Calculated properties

formula  space group  system  experiment  method  result
ordered MgS0.5Se0.25Te0.25  Cm  -  -  MACE-MPA-0 (machine-learned potential)  bulk modulus 45 GPa
SrMn2Bi2  P-3m1  on the lattice of CaMn2Bi2  -  HISS  lowest optical phonon at the zone centre (negative if imaginary) 53.96 cm⁻¹
KCs4CuO2Se  P4/mmm  -  -  DFT-PBEsol  formation energy -1.07 eV per atom
GdAgO  P4/nmm  -  -  DFT-PBEsol  bulk modulus 74 GPa
ordered Hg0.5Cd0.5S0.5Se0.5  P63mc  -  -  SCAN  formation energy -0.43 eV per atom
MgCd2Zn3Se6  P3m1  -  -  B3LYP  volume 26.7 Å³ per atom
chalcopyrite CdSiP2  -  under biaxial strain of +2% in the (100) plane  unstrained CdSiP2 (chalcopyrite, I-42d): smallest direct gap = 2.71 eV (90 K, thermoreflectance)  DFT-PBEsol  calculated smallest direct gap 1.387 eV
TiSi2  Cmcm  same cell size and shape as ZrSi2  -  HSE12s+SOC  density of states within about 0.2 eV of the Fermi level 0.242 states/eV per atom